| Formula | Space group | Functional | Average of the 8 shortest interatomic distances from the Pb site [Å] |
|---|---|---|---|
| Pb2SnF8 | C2/m | hybrid DFT (HSE06) | 2.629 |